compound, symmetry, theory, atomic volume [Å³/atom]
CoCu2Al4, Cmmm, r²SCAN, 13.5
cubic SrBaLiO6At, F-43m, PET-MAD-S 1.6 (machine-learned potential), 13.8